Computed values

Crystal, Symmetry, Functional, Average of the 3 shortest interatomic distances from the Se site [Å]
NiWSe4, "P2/c, #13", r2SCAN meta-GGA, 2.467
Hf3SnSe8, "P2, #3", r2SCAN meta-GGA, 2.677
ordered Ta0.75Nb0.25AsSe, "Pm, #6", r2SCAN meta-GGA, 2.743
InBiSe4, "P2/c, #13", r2SCAN meta-GGA, 2.759
NbWSe4, "Cm, #8", r2SCAN+rVV10, 2.591
HfSnSe4, C2/m, r2SCAN+D3(BJ), 2.698
ZrSnSe4, "P2/m, #10", r2SCAN+D3(BJ), 2.711